Simulation summary

formula & space group & system & theory & remark & result \\
\hline
monoclinic Hg4TeSO8 & No. 3 & - & r2SCAN+D3(BJ) & - & average bond length from S to its 4 closest atoms 1.484 angstrom; average bond length from Te to its 4 closest atoms 1.829 angstrom \\
La8PtAu2 & C2/m & (110) surface, 10.0 Å film & r²SCAN & - & D(E) averaged from about 0.2 eV below to about 0.2 eV above E_F 1.303 states/eV per atom \\
MgZn2P2 & - & (11-20)-oriented film, about 8 Å thick (on the ordered crystal's own axes), with Be for the outermost Zn & HISS+SOC & - & computed bandgap energy 2.2 eV \\
tetragonal HfZnGa2 & No. 123 & - & PET-OMat-S (machine-learned potential) & - & cell volume per atom 17 Å^3/atom \\
Pt3Au2 & - & (0001)-oriented film, about 12 Å thick ({111} on the underlying cubic axes), with Cu for the outermost Pt & PBEsol+SOC & doubtful & vacuum work function 4.8 eV \\
trigonal HfVS4 & No. 164 & neutral antisite hafnium on the vanadium sublattice, 36-atom cell & r2SCAN+D3(BJ) & - & spin polarisation of the electronic states near the Fermi level 87.17 % \\
monoclinic In4Ga2P5As & No. 8 & neutral phosphorus-site vacancy (site 3 of 5), 36-atom cell, from the pure elements & r²SCAN & - & formation enthalpy 2.6 eV \\
cubic perovskite SrSiO3 & - & selenium substitutional on oxygen, 1 in 24 & LDA & - & computed largest energy gap near the Fermi level 2.105 eV; computed HOMO-LUMO gap 2.105 eV \\